Within a photodiode's simulation (drift-diffusion, with HSE06's gap and AMSET on r2SCAN's bands), ordered Mg0.2Zn0.8O in P3m1 (wavelength: 443, thickness: 2000, diameter: 50, bias: 3, gap: HSE06, bands: semilocal) is found to have a photodiode f_3dB of 7.41 GHz, a quantum efficiency at a wavelength of 443 nm of 100 %, an efficiency-bandwidth product of 7.39 GHz and a saturation current density J_sat of 458.6 A/cm².